First-principles data

crystal  space group  system  experiment  method  remark  result
Sc2FeCo3  R-3m  Hf substituting for Sc, 1 in 8  -  HSE  -  density of states within about 0.4 eV of the Fermi energy 0.398 states/eV per atom; spin polarization around the Fermi energy -23.78 %; total spin moment m_s of the cell 20.63 μ_B; maximum site-projected spin moment 2.924 μ_B
monoclinic Ir1 O8 S2  C2/m  -  -  AK13  -  maximum site-projected spin moment 0.642 μ_B
hexagonal As1 Sb1 Y2  P63/mmc  (11-20) surface plane, 4.2 Å film  -  GGA-PBEsol  -  conduction band minimum below the vacuum level 4.00 eV
orthorhombic KCN  Pmmn  -  KCN (Fm-3m): formation enthalpy -113 kJ/mol (298 K)  PBEsol+D3(BJ)  doubtful: it includes the strain energy of another functional's geometry  ΔH_f -0.23 eV/atom